[DFT-r2SCAN] tetragonal LaBiAl2O6 (space group P42/mcm, #132), at 16 GPa: electron effective mass = 0.48 mₑ
[DFT-PBE] monoclinic Zn2HgS2Se (space group Cm, #8): electron effective mass = 0.08 mₑ
[DFT-PBEsol] monoclinic Sc2In3GaN6 (space group Cm, #8), +2.4% biaxial strain in the (001) plane, other dimensions held: electron effective mass = 0.15 mₑ
[DFT-PBE] monoclinic SiGeO4 (space group P21/c, #14): electron effective mass = 0.33 mₑ
[DFT-r2SCAN] tetragonal Pb3STe2 (space group I4/mmm, #139): electron effective mass = 0.20 mₑ
[PBE+D3(BJ)] orthorhombic W3MoSe8 (space group Imm2, #44), -2.25% biaxial strain in the (010) plane (remark: doubtful): electron effective mass = 0.41 mₑ
[optB88-vdW] α-SnSe, +0.5% uniaxial strain along [100] (remark: doubtful: the k-points may have missed a band edge, or a crossing of bands): electron effective mass = 0.22 mₑ
[r2SCAN+rVV10] Hf3TiO8 (space group P-4m2), on the lattice of Hf3ZrO8: electron effective mass = 1.40 mₑ
[DFT (LDA)] monoclinic Ga4Te2SeS (space group Pm, #6): electron effective mass = 0.30 mₑ
[DFT-PBEsol] Sc3InN4 (space group R-3m): electron effective mass = 0.42 mₑ
[PBE+D3(BJ)] WMoS3Se (space group P3m1), +1.5% uniaxial strain along [1-100] (remark: doubtful): electron effective mass = 0.70 mₑ
[optB88-vdW] monoclinic CuScI3Br (space group Cm, #8) (remark: doubtful): electron effective mass = 1.04 mₑ
[DFT-PBE] monoclinic CaZrO3 (space group Cm, #8): electron effective mass = 1.19 mₑ
[DFT-r2SCAN] orthorhombic Zr3TiO8 (space group Amm2, #38), at 12 GPa (remark: doubtful): electron effective mass = 1.33 mₑ
[DFT-PBE] CdBr2, ultrathin sheet, on the lattice of CdCl2: electron effective mass = 0.38 mₑ
[DFT-PBEsol] tetragonal CdZn3O4 (space group I-42m, #121), on the lattice of MgZn3O4 (remark: doubtful: the gap is so narrow that the bands may be inverted): electron effective mass = 0.06 mₑ